Simulation summary

Within r²SCAN, the (101) surface of CaGe(PO4)2 (space group C2/m) (ending in 2 O over 2 O and P) is found to have an energy of occupied surface states above the valence band maximum of 0.13 eV, an energy of the lowest unoccupied surface state below the CBM of 1.25 eV and a directionally averaged tensile surface stress of 3.1 N/m.

The (001) surface of BaY4S6 (space group Cmcm) (ending in S over Y) was studied in r²SCAN, where its work function φ equals 3.64 eV.

La(i) diffusion in cubic lanthanum aluminium oxide (ion charge: 3, path: the easiest) was studied in r2SCAN on a learned potential's paths, where its migration barrier equals 1.09 eV.

Interstitial H in MgZnSe2 (space group Pmn21) was studied in DD-RSH-CAM, where its (1+/1-) CTL above the VBM equals 2.22 eV and its (1+/1-) CTL below the CBM equals 1.55 eV.

Tungsten at a substitutional site in elemental silicon-I (in the growth environment that most promotes this defect) was studied in r2SCAN with HSE06 band edges (remark: further charges may be stable), where its formation energy at the VBM for charge state +2 equals 5.16 eV, its formation energy at the VBM for charge state +1 equals 4.84 eV, its formation energy at the VBM for charge state 0 equals 4.54 eV, its formation energy at the VBM for charge state -1 equals 5.72 eV and its formation energy at the VBM for charge state -2 equals 7.24 eV.

Within HSE, an interstitial lithium atom in orthorhombic Au2O3 (gold sesquioxide) (space group Fdd2) (remark: further charges may be stable) is found to have a (1+/0) CTL above the VBM of 2.23 eV and a (1+/0) CTL below the CBM of 0.28 eV.

The (101) surface of Cu4Ge (space group I4/m) (ending in Cu over Cu and Ge) was studied in r²SCAN, where its out-of-plane displacement of outer copper atoms (positive away from the slab centre) equals -0.24 Å.

Within r²SCAN, a trigonal Ti6Pb2O(10-11) slab (space group P-3m1) (Pb-terminated, with Ti beneath) is found to have a work function φ of 3.80 eV.

Within r2SCAN with HSE06 band edges, a vacant silicon site in thortveitite-type scandium pyrosilicate (remark: further charges may be stable) is found to have a ZPL position for hole capture by a center of charge -3 of 3.27 eV, a reorganization energy for hole capture by the q = -3 defect of 2.28 eV, an average phonon energy ⟨ħω⟩ for hole trapping at a defect of charge -3 of 22 meV, a lower limit on the Huang–Rhys factor for hole capture by a center of charge -3 of 104.6, a crossing-point barrier for nonradiative multiphonon hole capture by the center in charge state -3 of 0.11 eV and a PL peak position for radiative hole capture by the -3 charge state of 0.99 eV.

Within r²SCAN, a dilute In solute in ε-tantalum(III) nitride (space group P-62m) (remark: it replaces Ta) is found to have a ΔH_soln (at solute saturation) of 2.64 eV and a volume change of the host lattice of 3.3 Å³ per solute atom.

Within r²SCAN, a cubic Li2AgSn(100) slab (space group F-43m) (LiAg-terminated, with LiSn beneath) is found to have a work function φ of 3.15 eV.

The (101) surface of SrMgPdSn2 (space group P4/nmm) (ending in Sr over MgSn) was studied in r²SCAN, where its out-of-plane displacement of outer strontium atoms (positive away from the slab centre) equals -0.34 Å.

A random alloy of CuAlTeSe (space group I-42d) was studied in r2SCAN+rVV10, where its heat of formation equals -0.55 eV atom⁻¹.

Within r²SCAN, the (10-10) surface of Mg2B (space group P-3m1) (ending in half a plane of Mg over MgB) is found to have a work function φ of 3.60 eV.

A random alloy of ZrxLu1−xGe2 (x = 0.25) (space group Cmcm) was studied in r²SCAN, where its volume per atom equals 19.4 Å³ per atom.

A pair made of yttrium on the aluminum site and germanium on the aluminum site in w-aluminium nitride was studied in HSE, where its metastable (1+/0) CTL above the VBM equals 4.85 eV and its metastable (1+/0) CTL below the CBM equals 0.75 eV.